- Sn2Bi2S5 (Cm): DFT-r2SCAN (remark: doubtful: the gap is so narrow that the bands may be inverted) harmonic average of the effective mass of holes over crystal directions 0.324 m_0
- K2Na2ThS4 (C2/m): DFT-r2SCAN (remark: doubtful) harmonic average of the effective mass of holes over crystal directions 3.505 m_0
- Rb3AsSe4 (I-43m): DFT (LDA) harmonic average of the effective mass of holes over crystal directions 1.350 m_0
- Rb2K2Na4Se3S (I4mm): optB88-vdW (remark: doubtful) harmonic average of the effective mass of holes over crystal directions 1.321 m_0
- AlPbO3 (P-31m): MS-B86bl (remark: doubtful: the gap is so narrow that the bands may be inverted) harmonic average of the effective mass of holes over crystal directions 0.091 m_0
- CsNaZrF6 (P312): DFT-r2SCAN harmonic average of the effective mass of holes over crystal directions 2.720 m_0, G_VRH 7.88 GPa, VRH-averaged elastic modulus E 20.97 GPa, ν_VRH 0.330, polycrystalline longitudinal sound velocity 3.119 km s⁻¹
- Na2AuCoO4 (Cm): DFT-r2SCAN (remark: doubtful) harmonic average of the effective mass of holes over crystal directions 4.712 m_0
- TiSi3C4 (R3m): DFT-PBEsol harmonic average of the effective mass of holes over crystal directions 0.732 m_0, G_VRH 85.13 GPa, VRH-averaged elastic modulus E 224.3 GPa, stiffness matrix element C11 413.6 GPa, stiffness matrix element C12 113.9 GPa
- CsAuO2 (C2/m): DFT-PBEsol harmonic average of the effective mass of holes over crystal directions 1.292 m_0, 50th-percentile optical transition energy 5.927 eV
- Ba2SrCaBi2Br2 (R3m): DFT-r2SCAN (remark: doubtful) harmonic average of the effective mass of holes over crystal directions 3.206 m_0
- GaAl2As2P (I-4m2): HLE17 harmonic average of the effective mass of holes over crystal directions 0.292 m_0
- Cs3KLi4O4 (P1): DFT-PBEsol harmonic average of the effective mass of holes over crystal directions 4.364 m_0, G_VRH 4.17 GPa, VRH-averaged elastic modulus E 11.51 GPa, ν_VRH 0.379, polycrystalline longitudinal sound velocity 2.680 km s⁻¹
- InGa3TeSeS2 (Cm): PBEsol+D3(BJ) harmonic average of the effective mass of holes over crystal directions 0.171 m_0, ΔH_mix relative to Ga4TeSeS2 (Cm) and In4TeSeS2 (Cm) 17.28 meV per atom
- Cs2PtCl2Br2 (Pmm2): TPSS (remark: doubtful) harmonic average of the effective mass of holes over crystal directions 5.002 m_0
- InAl4Sb3As2 (I-4m2): MS1 harmonic average of the effective mass of holes over crystal directions 0.203 m_0
- YScF6 (Fm-3m): DFT-PBEsol (remark: doubtful) harmonic average of the effective mass of holes over crystal directions 3.933 m_0
- AuBO2 (C2/c): r²SCAN+D3(BJ) harmonic average of the effective mass of holes over crystal directions 1.736 m_0
- SrSnSe2 (R-3m): DFT-PBEsol harmonic average of the effective mass of holes over crystal directions 0.300 m_0
- AlGa2SbO7 (Cm): TASK (remark: doubtful) harmonic average of the effective mass of holes over crystal directions 3.801 m_0
- LiCaN (P42/mmc): HLE16 harmonic average of the effective mass of holes over crystal directions 0.997 m_0
- MgZn3Si4O12 (C2): DFT-r2SCAN harmonic average of the effective mass of holes over crystal directions 1.787 m_0, maximum phonon frequency at Γ (simulation cell) 1124 cm^-1, ΔH_mix relative to ZnSiO3 (Ibam) and MgSiO3 (Ibam) -1.943 meV per atom
- MgAs2 (I4122): DFT-r2SCAN harmonic average of the effective mass of holes over crystal directions 0.327 m_0
- Na2SrSnTe4 (I-42m): DFT-PBEsol (remark: doubtful: the gap is so narrow that the bands may be inverted) harmonic average of the effective mass of holes over crystal directions 0.497 m_0
- InB4PSb3As (P1): optB86b-vdW harmonic average of the effective mass of holes over crystal directions 0.216 m_0
- SrAg2Se2 (P-3m1): DFT-PBEsol harmonic average of the effective mass of holes over crystal directions 0.166 m_0, G_VRH 17.38 GPa, VRH-averaged elastic modulus E 47.34 GPa, stiffness matrix element C11 92.16 GPa, stiffness matrix element C12 43.02 GPa
- MgCd2HgS4 (I-42m): DFT-PBEsol harmonic average of the effective mass of holes over crystal directions 0.398 m_0, G_VRH 17.18 GPa, VRH-averaged elastic modulus E 47.05 GPa, stiffness matrix element C11 71.98 GPa, stiffness matrix element C12 53.27 GPa
- K2SrSnS4 (I-42m): DFT-PBEsol harmonic average of the effective mass of holes over crystal directions 1.492 m_0, stiffness matrix element C11 51.08 GPa, stiffness matrix element C12 2.38 GPa, stiffness matrix element C13 10.38 GPa, stiffness matrix element C33 80.13 GPa
- Sr2Ag2MgO2Se2 (I4/mmm): DFT-r2SCAN harmonic average of the effective mass of holes over crystal directions 0.513 m_0
- GdSH (P63/mmc): WC harmonic average of the effective mass of holes over crystal directions 0.151 m_0, maximum site-projected spin moment 6.945 μB
- Cd4SnGeO8 (C2/m): r²SCAN+D3(BJ) (remark: doubtful) harmonic average of the effective mass of holes over crystal directions 1.585 m_0
- HgMn3S2Te2 (Cm): DFT-HSE06 harmonic average of the effective mass of holes over crystal directions 0.309 m_0, maximum site-projected spin moment 4.554 μB
- TlGeSbBr6 (P312): OFR2 harmonic average of the effective mass of holes over crystal directions 0.521 m_0